Simulation summary

Task: estimate the r2SCAN result for a P dopant on a B site (P_B) in AlB2-type B2Zr (P6/mmm) (1 out of 16).
Answer: lattice parameter a 3.192 Å, cell length c 3.591 Å, mean distance between the dopant and its 3 nearest neighbours 1.957 Å and per-atom volume change ΔV/V0 2.687 %

Q: What does HSE06 give for a neutral vacancy on the Y sublattice (V_Y) in Fe2O4Y (C2/m) (relative to the pure elements, supercell of 28 atoms) (remark: doubtful: it includes the strain energy of another functional's geometry)?
A: The formation energy E_f is 7.87 eV.

Task: estimate the HSE06 result for a neutral Ge-on-Si antisite defect (Ge_Si) (next to 2 Ge and 2 Si) in ordered Sn0.125Ge0.125Si0.75 (Amm2) (calculated in a cell of 64 atoms).
Answer: theoretical max. energy gap near EF 0.696 eV and theoretical energy of the lowest unoccupied state relative to the highest occupied state 0.696 eV

Task: estimate the HISS result for the (11-20) surface of AsGaRa (P3m1) (6.5 Å thick film).
Answer: theoretical energy gap 0.64 eV

Task: estimate the PBEsol result for Ga3Nb4Ta (I4/mcm).
Answer: formation energy -0.36 eV/atom

Q: What does PBEsol give for a Cl dopant on a Te site (Cl_Te) (7-fold site) in KNaPtTe2 (Cmc21) (1 out of 12)?
A: The ΔE_sub is 0.01 eV.

Q: What does r2SCAN+D3(BJ) give for a Na dopant on a Si site (Na_Si) in rutile-type O2Si (1 out of 16)?
A: The ΔE_sub is 11.75 eV.

Q: What does optB88-vdW give for Au4Ba2Ge3Zn (P-4m2) (remark: doubtful: it includes the strain energy of another functional's geometry)?
A: The formation energy is -0.56 eV/atom.

Q: What does rev-vdW-DF2 give for a neutral Cl vacancy in tetragonal BiOCl (P4/nmm) (24-atom cell, from the pure elements)?
A: The formation energy E_f is 3.51 eV.

Q: What does r2SCAN give for NbSSe3W (Pmn21)?
A: The density of states N(E) averaged over approximately EF ± 0.4 eV is 0.390 states/eV per atom.

Q: What does SevenNet-0+D3(BJ) (machine-learned potential) give for TaWReS6 (Cm)?
A: The modulus of rigidity (Hill average) is 21.23 GPa, the modulus of elasticity (Hill average) is 57.24 GPa and the Poisson's ratio (Voigt–Reuss–Hill average) is 0.348.

Q: What does r2SCAN give for ordered In0.5Ga0.5Sb (C222)?
A: The lattice parameter a is 3.169 Å, the b is 24.05 Å and the cell length c is 8.056 Å.